DFT results

amorphous InGaZnO4, Zn atom (neighbours O at 1.92, 2.08 and 2.13 Å; H at 1.63 Å; nearest metal Ga at 3.14 Å; 1.63 Å from the defect) at interstitial H (charge -1; as H on metal; nearest metals Zn at 1.6 Å, Ga at 1.9 Å, Zn at 2.7 Å, Zn at 3.0 Å and Zn at 3.6 Å) / r2SCAN ΔSCF (remark: not checked against measurements; a learned potential made the glass; usually not the lowest form at this charge; without the cell's charged background, about 0.2 eV higher per unit of positive charge) / Zn 2p binding energy relative to the average for zinc in the defect-free film 0.07 eV